First-principles data

r²SCAN gives a (110)-oriented film of B$_4$CO$_4$ (about 12 Å thick (on the ordered crystal's own axes), with Se for the outermost O) an EA of 3.63 eV.

AM05 gives La2PdO2 (space group I4/mmm) (remark: doubtful: it includes the strain energy of another functional's geometry) an E$_{form}$ of -2.45 eV atom⁻¹.

GFN1-xTB (tight binding) gives S substituting for C (next to 2 Ge and 2 Si) in Ge3Si7C2 (space group Cm) (1 in 6) a density of states within about 0.4 eV of the Fermi energy of 0.170 states/eV per atom.

MS1 predicts that the (100) Ti$_5$IrGa$_2$ surface (space group I4/mmm, tetragonal) (11.3 Å film) has a density of states within about 0.2 eV of the Fermi energy of 1.001 states/eV per atom.